Calculated properties

formula & system & method & remark & O 1s binding energy shift without final-state effects, relative to the O average in the defect-free film [eV] & change in the atom's initial-state O 1s binding energy on introducing the defect [eV] \\
\hline
amorphous indium gallium zinc oxide with an atomic ratio of In:Ga:Zn = 4:1:1 & O atom (bonded to 2 In and 1 Ga; 3.57 Å from the defect) at an O vacancy holding one H (charge -1; as H on metal; the missing O was bonded to 2 In, 1 Ga and 1 Zn; nearest metals In at 1.7 Å, Ga at 1.8 Å, Zn at 2.3 Å, In at 2.5 Å and Zn at 3.8 Å) & DFT (r2SCAN) & not checked against measurements; a learned potential made the glass; metals trap two of the electrons, and in HSE06 such forms are almost never as stable as charge +1; without the cell's charged background, about 0.2 eV higher per unit of positive charge; with the core hole its sign may differ & -0.26 & 0.01 \\
amorphous InZnO_x (In/Zn = 1/3) & O atom (bonded to 3 In and 1 Zn; 3.33 Å from the defect) at an O vacancy holding two H (charge +2; as one H on metal and a hydroxyl; the missing O was bonded to 4 Zn; nearest metals Zn at 1.9 Å, Zn at 1.9 Å, Zn at 2.1 Å, Zn at 3.2 Å and Zn at 3.4 Å) & DFT (r2SCAN) & not checked against measurements; a learned potential made the glass; without the cell's charged background, about 0.2 eV higher per unit of positive charge; with the core hole its sign may differ & 0.20 & 0.06 \\
amorphous GaZnO_x (Ga/Zn = 1/5) & O atom (bonded to 4 Zn; 3.75 Å from the defect) at interstitial H (charge -1; as a hydroxyl; nearest metals Zn at 2.3 Å, Zn at 2.3 Å, Zn at 2.4 Å, Zn at 2.4 Å and Zn at 2.5 Å) & DFT (r2SCAN) & not checked against measurements; a learned potential made the glass; it may ionize in a larger cell; metals trap two of the electrons, and in HSE06 such forms are almost never as stable as charge +1; includes a lasting rearrangement of the glass; without the cell's charged background, about 0.2 eV higher per unit of positive charge; with the core hole its sign may differ & -0.15 & -0.07 \\
amorphous indium gallium zinc oxide with an atomic ratio of In:Ga:Zn = 2:1:3 & O atom (bonded to 1 In and 2 Zn; 2.98 Å from the defect) at an O vacancy holding one H (charge -1; as H on metal; the missing O was bonded to 1 In and 3 Zn; nearest metals Zn at 2.0 Å, Zn at 2.2 Å, In at 2.2 Å, Zn at 2.4 Å and Zn at 3.2 Å) & DFT (r2SCAN) & not checked against measurements; a learned potential made the glass; it may ionize in a larger cell; metals trap two of the electrons, and in HSE06 such forms are almost never as stable as charge +1; without the cell's charged background, about 0.2 eV higher per unit of positive charge; with the core hole its sign may differ & 0.01 & 0.25 \\
amorphous In-Zn oxide (In:Zn = 1:2) & O atom (bonded to 4 Zn; 3.35 Å from the defect) at an O vacancy holding two H (charge 0; as two H on metals; the missing O was bonded to 1 In and 3 Zn; nearest metals Zn at 1.8 Å, In at 1.8 Å, Zn at 2.2 Å, Zn at 2.7 Å and In at 3.2 Å) & DFT (r2SCAN) & not checked against measurements; a learned potential made the glass; with the core hole its sign may differ & 0.21 & -0.08 \\
amorphous Ga-Zn oxide (Ga:Zn = 1:1) & O atom (bonded to 2 Ga and 1 Zn; 2.73 Å from the defect) at an O vacancy (charge 0; the missing O was bonded to 2 Ga and 1 Zn; nearest metals Ga at 1.4 Å, Zn at 1.9 Å, Ga at 2.0 Å, Ga at 3.3 Å and Ga at 3.4 Å) & DFT (r2SCAN) & not checked against measurements; a learned potential made the glass; with the core hole its sign may differ & -0.47 & -0.26 \\
amorphous In-Zn oxide (In:Zn = 5:1) & O atom (bonded to 3 In and 1 Zn; 2.61 Å from the defect) at an O vacancy (charge +2; the missing O was bonded to 2 In and 1 Zn; nearest metals Zn at 2.1 Å, In at 2.5 Å, In at 2.5 Å, Zn at 2.6 Å and In at 3.4 Å) & DFT (r2SCAN) & not checked against measurements; a learned potential made the glass; without the cell's charged background, about 0.2 eV higher per unit of positive charge; with the core hole its sign may differ & 0.15 & 0.11 \\
amorphous In-Ga oxide (In:Ga = 3:1) & O atom (bonded to 4 In; 3.95 Å from the defect) at an O vacancy holding two H (charge +2; as one H on metal and a hydroxyl; the missing O was bonded to 2 In and 2 Ga; nearest metals Ga at 1.8 Å, In at 2.4 Å, Ga at 2.4 Å, In at 2.4 Å and Ga at 3.4 Å) & DFT (r2SCAN) & not checked against measurements; a learned potential made the glass; without the cell's charged background, about 0.2 eV higher per unit of positive charge; with the core hole its sign may differ & -0.30 & -0.20 \\
amorphous indium gallium zinc oxide with an atomic ratio of In:Ga:Zn = 3:2:1 & O atom (bonded to 1 In and 2 Ga; 3.90 Å from the defect) at interstitial H (charge +1; as a hydroxyl; nearest metals In at 2.6 Å, In at 2.7 Å, In at 2.7 Å, Ga at 2.8 Å and In at 3.0 Å) & DFT (r2SCAN) & not checked against measurements; a learned potential made the glass; without the cell's charged background, about 0.2 eV higher per unit of positive charge; with the core hole its sign may differ & 0.39 & 0.01 \\
amorphous InGaO_x (In/Ga = 1/5) & O atom (bonded to 2 Ga; 3.24 Å from the defect) at an O vacancy holding one H (charge -1; as H on metal; the missing O was bonded to 1 In and 2 Ga; nearest metals Ga at 1.3 Å, Ga at 1.8 Å, In at 2.4 Å, Ga at 3.1 Å and Ga at 3.6 Å) & DFT (r2SCAN) & not checked against measurements; a learned potential made the glass; the structure isn't a minimum in HSE06; it may ionize in a larger cell; metals trap two of the electrons, and in HSE06 such forms are almost never as stable as charge +1; without the cell's charged background, about 0.2 eV higher per unit of positive charge; with the core hole its sign may differ & -1.51 & -0.21 \\
a-InGaZnO4 model prepared by cooling at 3 K/ps & O atom (bonded to 3 In and 1 Zn; 3.06 Å from the defect) at interstitial H (charge +1; as a hydroxyl; nearest metals Ga at 2.5 Å, In at 2.7 Å, Ga at 2.9 Å, In at 3.1 Å and Zn at 3.1 Å) & DFT (r2SCAN) & not checked against measurements; a learned potential made the glass; without the cell's charged background, about 0.2 eV higher per unit of positive charge; with the core hole its sign may differ & -0.07 & 0.04 \\
amorphous InGaO_x (In/Ga = 2/1) & O atom (bonded to 2 In and 1 Ga; 2.60 Å from the defect) at interstitial H (charge -1; as H on metal; nearest metals In at 1.9 Å, In at 2.3 Å, Ga at 3.0 Å, Ga at 3.1 Å and In at 3.2 Å) & DFT (r2SCAN) & not checked against measurements; a learned potential made the glass; usually not the lowest form at this charge; without the cell's charged background, about 0.2 eV higher per unit of positive charge; with the core hole its sign may differ & -0.67 & -0.40 \\
amorphous indium gallium zinc oxide with an atomic ratio of In:Ga:Zn = 1:4:1 & O atom (bonded to 3 Ga; 2.68 Å from the defect) at an O vacancy (charge 0; the missing O was bonded to 2 Ga and 1 Zn; nearest metals Ga at 1.5 Å, Ga at 1.6 Å, Zn at 2.7 Å, Ga at 3.0 Å and Ga at 3.5 Å) & DFT (r2SCAN) & not checked against measurements; a learned potential made the glass; with the core hole its sign may differ & 0.22 & 0.40 \\
amorphous indium gallium zinc oxide with an atomic ratio of In:Ga:Zn = 2:1:2 & O atom (bonded to 1 In, 1 Ga and 2 Zn; 3.22 Å from the defect) at interstitial H (charge +1; as a hydroxyl; nearest metals Zn at 2.4 Å, Zn at 2.5 Å, Zn at 2.5 Å, In at 2.6 Å and In at 3.0 Å) & DFT (r2SCAN) & not checked against measurements; a learned potential made the glass; includes a lasting rearrangement of the glass; without the cell's charged background, about 0.2 eV higher per unit of positive charge; with the core hole its sign may differ & 0.65 & 0.16 \\
amorphous Ga-Zn oxide (Ga:Zn = 5:1) & O atom (bonded to 3 Ga; 2.50 Å from the defect) at an O vacancy with one H 2.1 Å away (charge -1; as H on metal; the missing O was bonded to 3 Ga; the metals nearest to the vacant site are Ga at 1.5 Å, Ga at 1.6 Å, Ga at 2.1 Å, Ga at 3.2 Å and Zn at 3.3 Å) & DFT (r2SCAN) & not checked against measurements; a learned potential made the glass; metals trap two of the electrons; without the cell's charged background, about 0.2 eV higher per unit of positive charge; with the core hole its sign may differ & -0.23 & -0.50 \\
amorphous In-Ga-Zn oxide (In:Ga:Zn = 5:1:3) & O atom (bonded to 3 In and 1 Ga; 3.17 Å from the defect) at an O vacancy holding two H (charge +2; as one H on metal and a hydroxyl; the missing O was bonded to 2 In and 2 Zn; nearest metals In at 1.9 Å, Zn at 2.1 Å, Zn at 2.2 Å, In at 2.6 Å and Zn at 3.7 Å) & DFT (r2SCAN) & not checked against measurements; a learned potential made the glass; without the cell's charged background, about 0.2 eV higher per unit of positive charge; with the core hole its sign may differ & 0.04 & 0.09 \\
amorphous indium gallium zinc oxide with an atomic ratio of In:Ga:Zn = 5:1:6 & O atom (bonded to 1 In and 3 Zn; 3.32 Å from the defect) at interstitial H (charge +1; as a hydroxyl; nearest metals Zn at 2.4 Å, Ga at 2.5 Å, In at 2.7 Å, In at 2.7 Å and In at 3.0 Å) & DFT (r2SCAN) & not checked against measurements; a learned potential made the glass; includes a lasting rearrangement of the glass; without the cell's charged background, about 0.2 eV higher per unit of positive charge; with the core hole its sign may differ & 0.76 & -0.04 \\
amorphous indium gallium zinc oxide with an atomic ratio of In:Ga:Zn = 1:1:2 & O atom (bonded to 2 In and 2 Zn; 2.64 Å from the defect) at an O vacancy holding one H (charge +1; as H on metal; the missing O was bonded to 1 In, 1 Ga and 2 Zn; nearest metals Ga at 1.8 Å, Zn at 2.2 Å, In at 2.5 Å, Zn at 2.9 Å and Ga at 3.2 Å) & DFT (r2SCAN) & not checked against measurements; a learned potential made the glass; without the cell's charged background, about 0.2 eV higher per unit of positive charge; with the core hole its sign may differ & 0.03 & 0.33 \\
amorphous indium gallium zinc oxide with an atomic ratio of In:Ga:Zn = 2:3:1 & O atom (bonded to 1 Ga and 2 Zn; 2.81 Å from the defect) at an O vacancy with one H 2.5 Å away (charge -1; as H on metal; the missing O was bonded to 2 Ga and 1 Zn; the metals nearest to the vacant site are Ga at 1.4 Å, Zn at 1.6 Å, Ga at 2.9 Å, Ga at 3.4 Å and Zn at 3.4 Å) & DFT (r2SCAN) & not checked against measurements; a learned potential made the glass; metals trap two of the electrons, and in HSE06 such forms are almost never as stable as charge +1; without the cell's charged background, about 0.2 eV higher per unit of positive charge; with the core hole its sign may differ & -0.64 & -0.16 \\
amorphous indium gallium zinc oxide with an atomic ratio of In:Ga:Zn = 2:1:1 & O atom (bonded to 2 In and 2 Zn; 3.28 Å from the defect) at interstitial H (charge -1; as H on metal; nearest metals In at 1.8 Å, Ga at 1.9 Å, Ga at 2.7 Å, Ga at 3.2 Å and In at 3.2 Å) & DFT (r2SCAN) & not checked against measurements; a learned potential made the glass; the structure isn't a minimum in HSE06; usually not the lowest form at this charge; includes a lasting rearrangement of the glass; without the cell's charged background, about 0.2 eV higher per unit of positive charge; with the core hole its sign may differ & 0.12 & -0.22 \\
amorphous In-Ga oxide (In:Ga = 1:2) & O atom (bonded to 2 In and 1 Ga; 3.02 Å from the defect) at an O vacancy holding one H (charge +1; as H on metal; the missing O was bonded to 3 Ga; nearest metals Ga at 1.9 Å, Ga at 1.9 Å, Ga at 2.6 Å, In at 3.2 Å and Ga at 3.3 Å) & DFT (r2SCAN) & not checked against measurements; a learned potential made the glass; without the cell's charged background, about 0.2 eV higher per unit of positive charge; with the core hole its sign may differ & -0.37 & 0.22 \\
amorphous InGaO_x (In/Ga = 1/1) & O atom (bonded to 3 In and 1 Ga; 3.69 Å from the defect) at interstitial H (charge -1; as a hydroxyl; nearest metals Ga at 2.3 Å, Ga at 2.6 Å, In at 2.6 Å, Ga at 2.6 Å and In at 2.7 Å) & DFT (r2SCAN) & not checked against measurements; a learned potential made the glass; metals trap two of the electrons, and in HSE06 such forms are almost never as stable as charge +1; includes a lasting rearrangement of the glass; without the cell's charged background, about 0.2 eV higher per unit of positive charge; with the core hole its sign may differ & -0.16 & -0.14 \\
amorphous In-Ga-Zn oxide (In:Ga:Zn = 3:1:1) & O atom (bonded to 3 In; 1.88 Å from the defect) at interstitial H (charge +1; as a hydroxyl; nearest metals In at 2.4 Å, Zn at 2.5 Å, Zn at 2.6 Å, In at 2.6 Å and In at 2.6 Å) & DFT (r2SCAN) & not checked against measurements; a learned potential made the glass; without the cell's charged background, about 0.2 eV higher per unit of positive charge; with the core hole its sign may differ & 0.33 & 0.28 \\
amorphous InZnO_x (In/Zn = 2/1) & O atom (neighbours In at 2.05 Å (which has 5 O), In at 2.13 Å (4 O), In at 2.19 Å (5 O); 3.24 Å from the defect) at an O vacancy (charge 0; the missing O was bonded to 3 In and 1 Zn; nearest metals In at 2.0 Å, In at 2.1 Å, In at 2.5 Å, Zn at 2.8 Å and In at 3.0 Å) & DFT (r2SCAN) & not checked against measurements; a learned potential made the glass; it may ionize in a larger cell; with the core hole its sign may differ & -0.04 & -0.57 \\
amorphous indium gallium zinc oxide with an atomic ratio of In:Ga:Zn = 10:1:1 & O atom (bonded to 2 In and 1 Ga; 2.65 Å from the defect) at an O vacancy (charge +2; the missing O was bonded to 4 In; nearest metals In at 2.1 Å, In at 2.2 Å, In at 2.5 Å, In at 2.6 Å and Zn at 3.4 Å) & DFT (r2SCAN) & not checked against measurements; a learned potential made the glass; without the cell's charged background, about 0.2 eV higher per unit of positive charge; with the core hole its sign may differ & 0.42 & 0.34 \\
amorphous In-Ga-Zn oxide (In:Ga:Zn = 1:2:1) & O atom (bonded to 3 Ga; 2.76 Å from the defect) at an O vacancy holding one H (charge +1; as H on metal; the missing O was bonded to 2 Ga and 1 Zn; nearest metals Ga at 1.6 Å, Zn at 2.6 Å, Ga at 2.7 Å, Ga at 2.9 Å and Ga at 3.1 Å) & DFT (r2SCAN) & not checked against measurements; a learned potential made the glass; without the cell's charged background, about 0.2 eV higher per unit of positive charge; with the core hole its sign may differ & 0.42 & 0.14 \\
amorphous In-Zn oxide (In:Zn = 1:5) & O atom (bonded to 4 Zn; 2.49 Å from the defect) at an O vacancy holding two H (charge 0; as two H on metals; the missing O was bonded to 4 Zn; nearest metals Zn at 1.9 Å, Zn at 1.9 Å, Zn at 2.3 Å, Zn at 2.4 Å and Zn at 3.1 Å) & DFT (r2SCAN) & not checked against measurements; a learned potential made the glass; with the core hole its sign may differ & -0.14 & -0.13 \\
amorphous Ga-Zn oxide (Ga:Zn = 1:2) & O atom (bonded to 1 Ga and 2 Zn; 3.78 Å from the defect) at interstitial H (charge -1; as a hydroxyl; nearest metals Zn at 2.5 Å, Ga at 2.5 Å, Zn at 2.6 Å, Zn at 2.7 Å and Zn at 3.0 Å) & DFT (r2SCAN) & not checked against measurements; a learned potential made the glass; metals trap two of the electrons, and in HSE06 such forms are almost never as stable as charge +1; includes a lasting rearrangement of the glass; without the cell's charged background, about 0.2 eV higher per unit of positive charge; with the core hole its sign may differ & -0.14 & 0.12 \\
amorphous indium gallium zinc oxide with an atomic ratio of In:Ga:Zn = 1:3:2 & O atom (bonded to 1 In, 1 Ga and 1 Zn; to 1 In, 2 Ga and 1 Zn without the defect; 3.15 Å from the defect) at an O vacancy with one H 2.1 Å away (charge -1; as H on metal; the missing O was bonded to 1 In, 1 Ga and 1 Zn; the metals nearest to the vacant site are Zn at 1.5 Å, Ga at 1.6 Å, In at 2.4 Å, Ga at 3.1 Å and Zn at 3.3 Å) & DFT (r2SCAN) & not checked against measurements; a learned potential made the glass; the structure isn't a minimum in HSE06; metals trap two of the electrons, and in HSE06 such forms are almost never as stable as charge +1; without the cell's charged background, about 0.2 eV higher per unit of positive charge; with the core hole its sign may differ & 0.18 & 0.09 \\
amorphous GaZnO_x (Ga/Zn = 2/1) & O atom (neighbours Ga at 1.86 Å (which has 4 O), Ga at 1.88 Å (4 O), Zn at 1.95 Å (4 O); 2.94 Å from the defect) at an O vacancy (charge +2; the missing O was bonded to 2 Ga and 1 Zn; nearest metals Ga at 2.3 Å, Ga at 2.5 Å, Ga at 2.6 Å, Zn at 3.1 Å and Ga at 3.4 Å) & DFT (r2SCAN) & not checked against measurements; a learned potential made the glass; without the cell's charged background, about 0.2 eV higher per unit of positive charge; with the core hole its sign may differ & -0.49 & -0.25 \\
amorphous indium gallium zinc oxide with an atomic ratio of In:Ga:Zn = 1:3:6 & O atom (bonded to 4 Zn; 2.93 Å from the defect) at an O vacancy with one H 2.9 Å away (charge -1; as H on metal; the missing O was bonded to 1 Ga and 2 Zn; the metals nearest to the vacant site are Ga at 1.5 Å, Zn at 1.7 Å, Zn at 1.8 Å, Zn at 2.7 Å and Ga at 3.3 Å) & DFT (r2SCAN) & not checked against measurements; a learned potential made the glass; metals trap two of the electrons, and in HSE06 such forms are almost never as stable as charge +1; without the cell's charged background, about 0.2 eV higher per unit of positive charge; with the core hole its sign may differ & -0.21 & 0.21 \\
Ga2O3 with an amorphous structure & O atom (bonded to 3 Ga; 3.68 Å from the defect) at an O vacancy holding one H (charge -1; as H on metal; the missing O was bonded to 3 Ga; nearest metals Ga at 2.0 Å, Ga at 2.0 Å, Ga at 2.6 Å, Ga at 2.7 Å and Ga at 3.0 Å) & DFT (r2SCAN) & not checked against measurements; a learned potential made the glass; metals trap two of the electrons; without the cell's charged background, about 0.2 eV higher per unit of positive charge; with the core hole its sign may differ & -0.44 & -0.28 \\